First-principles data

CoCu4S7Sn2 (space group C2)
functional: WC
remark: not the ground state; doubtful: it includes the strain energy of another functional's geometry
formation energy: -0.30 eV/atom

CdHg2Te4Zn (space group P-4m2)
functional: r²SCAN+rVV10+SOC
formation energy: -0.34 eV/atom

AgIMg2O6 (space group R3)
functional: RPA@r²SCAN
formation energy: -1.40 eV/atom

GePb4Se5 (space group I4)
functional: PET-MAD-S 1.6 (machine-learned potential)
formation energy: -0.57 eV/atom